First-principles data

At the r2SCAN+rVV10 level, La<sub>4</sub>P<sub>3</sub>Cl (Cmmm) shows an unscreened plasma frequency of 3.66 eV, an RMS Fermi velocity of 5.99 ×10⁵ m/s, a ρ<sub>0λ</sub> product of 23.1 ×10⁻¹⁶ Ω m², a lowest Drude plasma frequency of 3.38 eV, a largest principal value of ω<sub>p</sub> of 3.80 eV and a ρ × λ (best axis) of 21.4 ×10⁻¹⁶ Ω m².
At the r2SCAN+U level, Mg<sub>6</sub>CoO<sub>8</sub> (Fm-3m) shows an average Bader charge of Mg of 1.75 e, an average Bader charge of Co of 1.63 e and an average Bader charge of O of -1.51 e.
At the r2SCAN+U level, NiSeO<sub>2</sub> (P1) shows an electron DOS mass m<sub>de</sub> of 7.5 m₀, an effective density of states at the conduction band edge at 300 K of 5.2e+20 per cm³, an energy of the next same-spin conduction band above the lowest conduction band of 0.21 eV, an effective mass of holes of 5.7 m₀, a valence-band density-of-states effective mass of 10 m₀ and a valence band effective density of states N<sub>v</sub> at 300 K of 8.2e+20 per cm³.
At the r2SCAN+rVV10 shifted to the HSE06 gap level, Na<sub>2</sub>Pb(OH)<sub>6</sub> (R-3) shows a refractive index perpendicular to the c axis at 589 nm of 1.75 and a n (E ∥ c, λ = 589 nm) of 1.68.
According to r²SCAN, Hf<sub>5</sub>TaRu<sub>4</sub> (P4/mmm) has a calculated band gap with SOC of 0.00 eV.
At the r²SCAN level, Hf<sub>2</sub>ZrAuN (P4/mmm) shows a Zr quadrupolar coupling constant C<sub>Q</sub> (absolute value) of 57.0 MHz, a highest Zr NQR frequency of 17.1 MHz, a V<sub>zz</sub>(N) of -0.20 ×10²¹ V/m², an EFG asymmetry (N) of 0.00, a N quadrupolar coupling constant C<sub>Q</sub> (absolute value) of 0.097 MHz and a highest N NQR frequency of 0.072 MHz.
According to r2SCAN+rVV10 shifted to the HSE06 gap, copper silver selenide (AgCuSe) (Cm) has a refractive index in the long-wavelength limit of 3.19, an electronic contribution to the dielectric constant of 10.2, a n(589 nm) of 3.89, a long-wavelength refractive-index anisotropy of 0.183, a birefringence (λ = 589 nm) of 0.830 and an energy at which direct absorption first reaches 1 per micrometre of 1.14 eV.
At the r²SCAN level, fcc erbium trihydride shows an unscreened Drude plasma energy of 1.60 eV, a lowest bulk plasmon energy of 11.75 eV, an opaque-surface solar absorptance α<sub>sol</sub> of 62 %, a visible light transmittance of a 10 nm film of 34 % and an average interband contribution to Im(ε) in the 800–2500 nm range of 8.2.